Simulation summary

Q: What does r2SCAN on HSE06 geometries give for a Ga-vacancy complex (Ga_Ge–v_Ge) in Ge-I (at the measured lattice, charge 0, spin 1/2, about Cs symmetry, nucleus: Ge with 3 Ge at 2.48 to 2.53 Å, 3.58 Å from the atom with the most spin, mean of 2 alike) (remark: sensitive to the k-mesh; rough, as it's sensitive to the k-mesh; the isotropic part lacks core polarization)?
A: The isotropic component of the germanium-73 hyperfine tensor is -40.3 MHz and the ⁷³Ge dipolar hyperfine constant T (A∥ = a_iso + 2T) is -1.75 MHz.

Task: estimate the harmonic transition-state theory on RPBE//rev-vdW-DF2 result for the loss of one O atom from adsorbed CH2CO to the Ir(100) surface, leaving CH2C* and O*.
Answer: 200 °C forward rate constant, log10(k/s⁻¹) 4.8, 300 °C forward rate constant, log10(k/s⁻¹) 6.3, 400 °C forward rate constant, log10(k/s⁻¹) 7.3, log10 of the site-normalized backward rate constant in s⁻¹ at unit coverages, 300 °C 6.4 and log10 of the reactive sticking coefficient at 300 °C -1.0

Q: What does PBEsol on r2SCAN geometries give for vacancy-mediated migration of Sc in Rh-Al compound RhAl (space group Pm-3m) (Rh-substitutional, in a pair with V_Rh, rich limits at Δμi = 0 or zero vacancy formation energy, whichever is reached first, without other compounds) (remark: the same calculation in r2SCAN missed its lab check; may not be converged with the cell's size; an upper bound; diffusion in real samples may be far faster)?
A: The diffusion activation energy at the equilibrium vacancy concentration under Rh-rich conditions is 5.42 eV and the diffusion activation energy at the equilibrium vacancy concentration under Al-rich conditions is 3.49 eV.

Task: estimate the HISS result for a regular As-As bond with added NH near the interface of Al2O3 on As-terminated GaAs(001) (interface 1 (Al2O3 on the upper As-terminated GaAs(001) face), 1.0 Å into the GaAs) (remark: one site in one model; shallow levels aren't counted; a lower structure may be missing; the passivant doesn't stay bonded at the defect; includes a wider rearrangement of the stack).
Answer: equilibrium charge state with EF = E_VBM of GaAs -1 e and q(EF = E_CBM), GaAs -2 e

Q: What does r2SCAN-D4//ωB97X-D3(BJ) give for the formation of TaF4 and GeH3F from TaF5 and GeH3 via gas-phase abstraction (remark: the same calculation in ωB97M-V missed its lab check on activation energies; the saddle lies below the separated products; strong spin-orbit coupling is left out)?
A: The Δ‡H at 298 K (doublet PES, referenced to separated reactants) is 35.9 kJ mol⁻¹.

Q: What does DFT-r2SCAN give for an In atom (with a share of the trapped electrons; neighbours O at 2.12, 2.12, 2.16 and 2.50 Å; nearest metal Zn at 2.69 Å; 1.7 Å from the defect) at an O vacancy with one H 2.5 Å away (charge -1; as H on metal; the missing O was bonded to 2 In and 2 Zn; the metals nearest to the vacant site are In at 1.7 Å, Zn at 1.8 Å, In at 2.1 Å, Zn at 2.3 Å and Ga at 3.4 Å) in InGaZnO4 in a low-density amorphous state at 5.24 g/cm³ (remark: a learned potential made the glass; it may ionize in a larger cell; metals trap two of the electrons, and in HSE06 such forms are almost never as stable as charge +1)?
A: The increase in s-electron count within the atomic sphere relative to the same atom without the defect is 0.13.

Q: What does ωB97M-V/SMD//B3LYP-D4 give for the intermediate in the aqueous cleavage of the Si-H bond of SiH(SiH3)F-H (a cluster model of silicon) by HF (3 further explicit waters, etchant at 1 mol/L, associative path; at this point: adduct)?
A: The bond order (Wiberg) of the Si–H linkage to the departing fragment is 0.91, the IAO-derived charge of the silicon center is 0.95 e and the IAO atomic charge on the departing H atom is -0.19 e.

Q: What does DFT (LDA) give for anatase TiO2:In (2 In replacing Ti, 1 O vacancy, 12-formula-unit cell) (lowest-energy configuration found, zero stress, space group P1, axes of the ideal anatase cell with a ≤ b) (remark: the same calculation in r2SCAN+rVV10 missed its lab check)?
A: The Δε_soft/ε_ion along a is 0.14 and the c-axis soft-mode contribution normalized to the c-axis ionic dielectric constant is 0.13.